Computed values

ferroelectric Pca2_1 HfO2(111) film sandwiched between Ru(0001) electrodes under short-circuit conditions, 8 cation planes thick, hcp Ru strained to fit the film, abrupt single-domain model, polarization counted from cubic fluorite, planes counted from the interface that the polarization points away from by r2SCAN+rVV10 (remark: not checked against measurements) -> mean cation Bader charge q_Bader in cation plane 1 2.57 e, mean cation Bader charge q_Bader in cation plane 2 2.66 e, mean cation Bader charge q_Bader in cation plane 3 2.66 e, mean cation Bader charge q_Bader in cation plane 4 2.66 e, mean cation Bader charge q_Bader in cation plane 5 2.66 e, mean cation Bader charge q_Bader in cation plane 6 2.66 e